BaAuZnIn(11-20) in R3m, 6.8 Å thin film
functional: LDA
work function: 2.46 eV

Zr4N, (110)-oriented slab, around 11 angstroms thick, outermost zirconium swapped out for titanium
functional: r²SCAN
remark: doubtful
work function: 3.27 eV

Ni2CuAl2 in P3m1, (11-20) surface, 4.0 Å film
functional: r²SCAN+rVV10
work function: 4.65 eV

HfZr3Nb in P-1, (010) surface, 7.0 Å film
functional: v2-sregTM
work function: 3.85 eV

PdAl4Si in R-3m, (11-20) surface, 8.5 Å film
functional: r²SCAN
work function: 4.48 eV

FePd3Cu(100) in Cmcm, 7.8 Å thin film
functional: LDA
work function: 5.04 eV

Hf2TaNbGe2 in Immm, (100) surface, 3.8 Å film
functional: HSE03
work function: 3.90 eV

Ru2PtCuAl2(010) in Cmmm, 12.6 Å thin film
functional: r²SCAN+D3(BJ)-ATM+SOC
work function: 4.93 eV